With PBEsol ΔSCF on r²SCAN+rVV10 geometries, we obtain for a C atom (in C10H10Ni; bonded to H, 2 C and Ni; one of 8 alike) of reacted NiCp2 (turned into C11H13Ni (with CH3 from the slab, on Si)) on α-cristobalite SiO2(101) with 2.4 OSiMe3 and 2.4 OH per nm² (coverage 0.61 per nm²) (remark: not checked against measurements; one of several forms of this termination; other products may be lower) a ΔEB(C 1s) relative to C bound to 4 H in CH4(g) of -1.88 eV.
Calculations on an O atom (bonded to C and Si, and to Cu of the surface) of intact adsorbed Si(OEt)4 on adsorbate-free Cu(111) (adsorbed at an areal density of 0.67/nm²) with PBEsol ΔSCF on r²SCAN+rVV10 geometries (remark: not checked against measurements) yield a core-level O 1s binding-energy shift (relative to O bonded to C and Si in gaseous Si(OEt)4, after adding the adsorbate-free surface's work function) of -0.08 eV.
With transition-state theory on PBEsol with r²SCAN+rVV10's prefactor, we obtain for a single Na adatom on monolayer 1T-HfS2 (remark: the same calculation in r2SCAN+rVV10 missed its lab check on barriers; only a scale, as the barrier is under 3 kT) a surface-diffusion hop rate per path, lowest-barrier direction, 250 °C of 1.6e+11 s⁻¹ and a surface-diffusion hop rate per path, lowest-barrier direction, 400 °C of 3.1e+11 s⁻¹.
Calculations on a hafnium–oxygen divacancy in monoclinic HfO2 (O site type: 3 × Hf at mean 2.08 Å, spin polarization 0 μB at q = -2 and 1 μB at q = -3, metastable minimum used for q = -2) with r2SCAN meta-GGA (remark: such barriers missed their lab check, and real ones can be far lower) yield a classical electron capture barrier at charge -2 from the configuration coordinate diagram of 0.09 eV and an activation barrier for capture of an electron at charge -2, Marcus model of 0.10 eV.